Calculated properties

- gaseous SiF2(NH2)2: ωB97X-D3(BJ) μ_tot 2.51 D
- gaseous MoO(NH2)4: ωB97X-D3(BJ) μ_tot 1.86 D
- gaseous Pt(CH3C(O)O)(CH3)2Cp: ωB97X-D3(BJ) μ_tot 3.53 D
- gaseous HfH(CH3O)(MeCp)(CH3): ωB97X-D3(BJ) μ_tot 2.32 D
- gaseous Mn(CH3C(O)O)Cp: ωB97X-D3(BJ) μ_tot 0.60 D
- gaseous Zr(OOH)F3: ωB97X-D3(BJ) μ_tot 2.40 D
- gaseous Ti(SiH3)(NMe2)3, name: tris(dimethylamido)(silyl)titanium: ωB97M-V without VV10//ωB97X-D3(BJ) μ_tot 3.64 D
- gaseous CuH(CH3O)Cp: ωB97X-D3(BJ) (remark: a species has a lower, rearranged form) μ_tot 2.66 D
- gaseous C6H14S2Te (SMILES CC(C)S[Te]SC(C)C), from the P-1 crystal, 2 f.u. per primitive cell: rev-vdW-DF2 total dipole moment μ_tot 0.40 D, lowest harmonic wavenumber 34 cm-1, d_avg(Te–S) 2.401 Å
- gaseous PtH(CH2CHCH2)2Cl: ωB97X-D3(BJ) (remark: a species has a lower, rearranged form) μ_tot 5.89 D
- gaseous GeCl3NH2: ωB97X-D3(BJ) μ_tot 2.40 D
- gaseous ScClI2: ωB97X-D3(BJ) μ_tot 0.21 D